{"compound": "Mg2Ag2In", "space_group": "P4/mbm", "system": "(100) surface, 3.8 Å film", "method": "HISS", "remark": "doubtful: it includes the strain energy of another functional's geometry", "surface energy [J/m2]": 0.8}
{"compound": "CuCNS", "space_group": "#186", "system": "Pb replacing Cu, 1 in every 8 substituted", "method": "r2SCAN", "net spin moment of the cell [μB]": 1, "largest spin moment on one atom [μB]": 0.173}